Relaxed structures from a DFT study of C on B's site next to S on N's site in BN (F-43m)

They can include metastable forms, forms that only their symmetry keeps from distorting, and reference structures, such as a clean host or a free molecule. Many lattices were held, and may come from another functional. Learned potentials proposed many of the starting structures, and made any amorphous part.

A supercell with the defect (47 B, 1 C, 47 N and 1 S atoms, charge +1, net moment 1 μB), relaxed in r2SCAN:
96
Lattice="7.2196 -3.6098 3.6098 7.2196 -1.8049 -5.4147 0 9.0245 -1.8049" pbc="T T T"
N 8.09 4.519 -6.282
N 6.323 6.322 -6.315
B 7.207 -1.778 -5.407
B 7.22 1.808 -5.418
B 9.024 3.624 -5.398
B 7.195 5.421 -5.388
B 10.812 5.415 -5.399
B 5.433 7.23 -5.436
N 8.123 -0.893 -4.509
N 6.318 0.908 -4.519
N 9.935 0.889 -4.499
N 8.133 2.707 -4.52
N 11.748 2.695 -4.489
N 6.302 4.512 -4.493
N 9.928 4.512 -4.51
N 4.54 6.327 -4.541
B 3.712 7.342 -3.732
B 9.018 -1.783 -3.591
B 7.22 0.007 -3.617
B 10.832 -0.007 -3.603
B 5.414 1.807 -3.618
B 9.028 1.801 -3.611
B 12.641 1.8 -3.596
B 7.221 3.609 -3.61
B 10.838 3.608 -3.604
B 5.42 5.428 -3.602
B 9.019 5.422 -3.609
N 8.116 -2.704 -2.701
N 11.729 -2.712 -2.713
N 6.324 -0.896 -2.714
N 9.927 -0.904 -2.707
N 13.532 -0.906 -2.704
N 4.517 0.911 -2.716
N 8.124 0.899 -2.717
N 11.736 0.898 -2.703
N 2.708 2.705 -2.708
N 6.324 2.695 -2.72
N 9.931 2.707 -2.71
N 4.54 4.479 -2.651
N 8.123 4.513 -2.712
S 2.702 6.318 -2.708
N 6.315 6.314 -2.705
B 12.633 -3.602 -1.807
B 7.217 -1.802 -1.808
B 10.822 -1.8 -1.809
B 5.434 0.021 -1.814
B 9.018 -0.019 -1.826
B 12.627 -0.001 -1.799
B 3.618 1.799 -1.803
B 7.208 1.798 -1.832
B 10.83 1.804 -1.819
B 1.805 3.594 -1.819
B 5.453 3.568 -1.785
B 9.024 3.613 -1.823
B 7.227 5.409 -1.799
B 1.683 7.34 -1.694
C 3.849 5.17 -1.561
N 11.737 -4.503 -0.911
N 9.926 -2.695 -0.915
N 4.54 -0.874 -0.913
N 8.116 -0.91 -0.906
N 11.729 -0.897 -0.898
N 2.711 0.904 -0.903
N 6.323 0.9 -0.908
N 9.919 0.872 -0.931
N 0.914 2.714 -0.903
N 4.528 2.684 -0.891
N 8.092 2.697 -0.942
N 2.764 4.479 -0.87
N 6.338 4.501 -0.891
N 9.935 4.554 -0.945
N 4.54 6.26 -0.87
B 8.902 1.693 -0.12
B 10.83 -3.581 -0.028
B 5.421 -1.812 -0.014
B 9.019 -1.806 -0.007
B 3.61 0.014 0.001
B 7.195 -0.027 -0.006
B 10.812 -0.016 0
B 1.808 1.806 0.004
B 5.421 1.792 0.005
B 3.635 3.568 0.041
B 7.217 3.605 0.005
B 5.452 5.395 0.042
N 8.123 -2.704 0.901
N 2.699 -0.874 0.932
N 6.301 -0.922 0.903
N 4.516 0.897 0.906
N 8.09 0.866 0.896
N 6.323 2.702 0.908
N 8.091 4.552 0.913
B 9.023 -3.592 1.802
B 7.22 -1.805 1.806
B 5.407 -0.005 1.806
B 7.202 1.8 1.81
N 6.324 -2.696 2.719

A supercell with the defect (47 B, 1 C, 47 N and 1 S atoms, charge +1, net moment 1 μB), relaxed in HSE06:
96
Lattice="7.2196 -3.6098 3.6098 7.2196 -1.8049 -5.4147 0 9.0245 -1.8049" pbc="T T T"
N 8.09 4.519 -6.282
N 6.323 6.322 -6.316
B 7.207 -1.778 -5.407
B 7.22 1.808 -5.417
B 9.025 3.624 -5.4
B 7.195 5.421 -5.388
B 10.812 5.414 -5.4
B 5.433 7.23 -5.436
N 8.123 -0.893 -4.509
N 6.318 0.908 -4.518
N 9.935 0.889 -4.499
N 8.133 2.707 -4.52
N 11.747 2.695 -4.489
N 6.301 4.512 -4.493
N 9.928 4.512 -4.51
N 4.54 6.327 -4.541
B 3.713 7.344 -3.734
B 9.018 -1.783 -3.591
B 7.22 0.007 -3.616
B 10.832 -0.007 -3.603
B 5.414 1.807 -3.618
B 9.028 1.801 -3.611
B 12.641 1.8 -3.596
B 7.221 3.609 -3.61
B 10.838 3.608 -3.604
B 5.419 5.428 -3.601
B 9.019 5.422 -3.609
N 8.116 -2.704 -2.701
N 11.729 -2.712 -2.713
N 6.323 -0.896 -2.714
N 9.927 -0.903 -2.707
N 13.533 -0.906 -2.704
N 4.517 0.911 -2.716
N 8.124 0.899 -2.717
N 11.736 0.898 -2.703
N 2.709 2.704 -2.708
N 6.324 2.695 -2.72
N 9.931 2.707 -2.71
N 8.123 4.513 -2.712
S 2.702 6.317 -2.707
N 6.316 6.314 -2.705
N 4.539 4.481 -2.648
B 12.633 -3.602 -1.807
B 7.217 -1.802 -1.808
B 10.822 -1.8 -1.81
B 5.433 0.021 -1.814
B 9.018 -0.019 -1.826
B 12.627 -0.001 -1.799
B 3.618 1.799 -1.803
B 7.208 1.798 -1.832
B 10.83 1.804 -1.818
B 1.806 3.595 -1.819
B 5.452 3.569 -1.784
B 9.024 3.613 -1.822
B 7.227 5.409 -1.8
B 1.681 7.342 -1.693
C 3.851 5.168 -1.559
N 11.737 -4.503 -0.911
N 9.926 -2.694 -0.916
N 4.54 -0.874 -0.913
N 8.116 -0.91 -0.906
N 11.729 -0.897 -0.897
N 2.711 0.904 -0.903
N 6.323 0.901 -0.908
N 9.919 0.873 -0.931
N 0.914 2.714 -0.903
N 4.528 2.684 -0.891
N 8.092 2.697 -0.942
N 2.766 4.48 -0.871
N 6.338 4.501 -0.892
N 9.934 4.554 -0.945
N 4.539 6.257 -0.872
B 8.9 1.692 -0.122
B 10.83 -3.581 -0.028
B 5.419 -1.813 -0.013
B 9.019 -1.806 -0.007
B 3.61 0.014 0.001
B 7.195 -0.027 -0.006
B 10.812 -0.015 0.001
B 1.808 1.806 0.004
B 5.422 1.791 0.005
B 3.636 3.569 0.041
B 7.218 3.605 0.005
B 5.452 5.395 0.041
N 8.123 -2.703 0.901
N 2.699 -0.874 0.932
N 6.301 -0.922 0.903
N 4.516 0.897 0.906
N 8.09 0.866 0.896
N 6.323 2.702 0.908
N 8.091 4.552 0.912
B 9.024 -3.592 1.802
B 7.221 -1.805 1.806
B 5.408 -0.005 1.806
B 7.203 1.8 1.81
N 6.323 -2.695 2.719

A supercell with the defect (47 B, 1 C, 47 N and 1 S atoms, charge +1, net moment 1 μB), relaxed in PBEsol:
96
Lattice="7.2196 -3.6098 3.6098 7.2196 -1.8049 -5.4147 0 9.0245 -1.8049" pbc="T T T"
N 8.089 4.518 -6.281
N 6.323 6.322 -6.316
B 7.207 -1.778 -5.407
B 7.221 1.807 -5.417
B 9.023 3.623 -5.4
B 7.194 5.421 -5.387
B 10.813 5.415 -5.401
B 5.433 7.231 -5.436
N 8.123 -0.893 -4.509
N 6.318 0.908 -4.518
N 9.935 0.89 -4.501
N 8.134 2.707 -4.52
N 11.747 2.696 -4.49
N 6.302 4.511 -4.493
N 9.928 4.512 -4.51
N 4.54 6.325 -4.54
B 3.716 7.343 -3.733
B 9.017 -1.782 -3.591
B 7.219 0.007 -3.617
B 10.832 -0.007 -3.603
B 5.414 1.808 -3.618
B 9.028 1.801 -3.611
B 12.641 1.8 -3.597
B 7.222 3.608 -3.61
B 10.838 3.608 -3.604
B 5.419 5.426 -3.603
B 9.02 5.421 -3.609
N 8.116 -2.704 -2.701
N 11.73 -2.712 -2.713
N 6.323 -0.896 -2.714
N 9.928 -0.903 -2.707
N 13.533 -0.906 -2.704
N 4.517 0.91 -2.716
N 8.124 0.899 -2.717
N 11.736 0.898 -2.703
N 2.709 2.705 -2.708
N 6.324 2.696 -2.72
N 9.931 2.707 -2.71
N 4.538 4.482 -2.651
N 8.124 4.513 -2.712
S 2.706 6.311 -2.699
N 6.316 6.314 -2.704
B 12.633 -3.602 -1.807
B 7.216 -1.803 -1.807
B 10.823 -1.8 -1.81
B 5.433 0.021 -1.815
B 9.017 -0.019 -1.826
B 12.628 -0.001 -1.8
B 3.618 1.799 -1.803
B 7.208 1.797 -1.831
B 10.83 1.803 -1.818
B 1.804 3.595 -1.818
B 5.451 3.57 -1.783
B 9.024 3.612 -1.821
B 7.227 5.409 -1.799
B 1.68 7.342 -1.689
C 3.838 5.182 -1.574
N 11.736 -4.504 -0.911
N 9.926 -2.695 -0.915
N 4.54 -0.874 -0.911
N 8.116 -0.91 -0.906
N 11.73 -0.898 -0.898
N 2.711 0.904 -0.903
N 6.324 0.901 -0.907
N 9.921 0.872 -0.932
N 0.914 2.714 -0.902
N 4.528 2.684 -0.891
N 8.095 2.698 -0.94
N 2.765 4.482 -0.874
N 6.338 4.501 -0.892
N 9.934 4.551 -0.942
N 4.537 6.259 -0.874
B 8.9 1.688 -0.121
B 10.831 -3.582 -0.027
B 5.419 -1.811 -0.012
B 9.02 -1.806 -0.006
B 3.61 0.014 0.002
B 7.194 -0.028 -0.006
B 10.814 -0.015 0
B 1.808 1.806 0.004
B 5.422 1.792 0.005
B 3.638 3.571 0.039
B 7.22 3.605 0.005
B 5.45 5.392 0.039
N 8.124 -2.704 0.901
N 2.701 -0.873 0.932
N 6.301 -0.922 0.903
N 4.517 0.898 0.906
N 8.089 0.866 0.897
N 6.323 2.702 0.908
N 8.093 4.55 0.912
B 9.023 -3.593 1.803
B 7.221 -1.805 1.806
B 5.408 -0.005 1.806
B 7.204 1.8 1.81
N 6.323 -2.695 2.718

A supercell with the defect (47 B, 1 C, 47 N and 1 S atoms, charge +1, net moment 1 μB), relaxed in RPBE:
96
Lattice="7.2196 -3.6098 3.6098 7.2196 -1.8049 -5.4147 0 9.0245 -1.8049" pbc="T T T"
N 8.089 4.518 -6.282
N 6.323 6.322 -6.316
B 7.207 -1.778 -5.407
B 7.22 1.807 -5.417
B 9.023 3.623 -5.4
B 7.195 5.421 -5.388
B 10.813 5.415 -5.4
B 5.433 7.23 -5.436
N 8.123 -0.893 -4.509
N 6.318 0.908 -4.518
N 9.935 0.89 -4.5
N 8.133 2.707 -4.519
N 11.747 2.696 -4.49
N 6.302 4.511 -4.493
N 9.928 4.512 -4.51
N 4.54 6.325 -4.54
B 3.714 7.342 -3.732
B 9.017 -1.783 -3.591
B 7.219 0.007 -3.616
B 10.832 -0.007 -3.603
B 5.414 1.807 -3.618
B 9.028 1.801 -3.611
B 12.641 1.8 -3.597
B 7.222 3.608 -3.61
B 10.837 3.608 -3.604
B 5.419 5.426 -3.603
B 9.02 5.421 -3.609
N 8.116 -2.704 -2.701
N 11.73 -2.712 -2.713
N 6.323 -0.896 -2.714
N 9.928 -0.903 -2.707
N 13.533 -0.906 -2.704
N 4.517 0.91 -2.716
N 8.124 0.899 -2.717
N 11.736 0.898 -2.703
N 2.709 2.705 -2.708
N 6.324 2.696 -2.72
N 9.931 2.707 -2.709
N 4.539 4.481 -2.655
N 8.124 4.513 -2.712
S 2.706 6.313 -2.701
N 6.316 6.314 -2.705
B 12.633 -3.602 -1.807
B 7.216 -1.802 -1.807
B 10.823 -1.8 -1.81
B 5.433 0.021 -1.815
B 9.017 -0.019 -1.826
B 12.628 -0.001 -1.8
B 3.618 1.799 -1.803
B 7.208 1.797 -1.831
B 10.83 1.803 -1.818
B 1.804 3.595 -1.818
B 5.451 3.57 -1.783
B 9.024 3.612 -1.821
B 7.227 5.409 -1.8
B 1.682 7.341 -1.691
C 3.841 5.178 -1.57
N 11.736 -4.504 -0.911
N 9.926 -2.695 -0.915
N 4.54 -0.874 -0.911
N 8.116 -0.91 -0.906
N 11.73 -0.898 -0.898
N 2.711 0.904 -0.903
N 6.324 0.901 -0.907
N 9.921 0.872 -0.931
N 0.913 2.714 -0.902
N 4.528 2.684 -0.891
N 8.094 2.699 -0.94
N 2.761 4.481 -0.872
N 6.338 4.501 -0.892
N 9.933 4.552 -0.943
N 4.538 6.263 -0.872
B 8.901 1.69 -0.12
B 10.831 -3.582 -0.027
B 5.419 -1.811 -0.013
B 9.02 -1.806 -0.006
B 3.61 0.014 0.002
B 7.195 -0.028 -0.006
B 10.813 -0.015 -0.001
B 1.808 1.806 0.004
B 5.422 1.792 0.005
B 3.637 3.571 0.039
B 7.219 3.605 0.005
B 5.45 5.393 0.039
N 8.123 -2.704 0.901
N 2.701 -0.873 0.932
N 6.301 -0.922 0.903
N 4.517 0.898 0.907
N 8.09 0.866 0.897
N 6.323 2.702 0.908
N 8.093 4.55 0.911
B 9.024 -3.593 1.803
B 7.221 -1.805 1.806
B 5.408 -0.005 1.806
B 7.203 1.8 1.81
N 6.323 -2.696 2.718
